Computed values

formula	symmetry	case	functional	remark	result
NpSe	Fm-3m	(110) surface, 6.0 Å film	HSE	-	density of states within about 0.2 eV of the Fermi level 0.533 states/eV per atom; spin polarisation near the Fermi level 53.85 %; largest spin moment on one atom 3.767 μB
Rb2TaF2Br4	#12	(110) slab, 17.8 Å thin film	GGA-PBEsol	-	density of states within about 0.2 eV of the Fermi level 0.485 states/eV per atom
B11 TiAg	#129	-	rMS-RPBEl	doubtful	density of states within about 0.2 eV of the Fermi level 0.484 states/eV per atom; mean Fermi velocity 2.747 10⁵ m/s
Mg3Zn2In	#123	-	GGA-PBEsol	-	density of states within about 0.2 eV of the Fermi level 0.338 states/eV per atom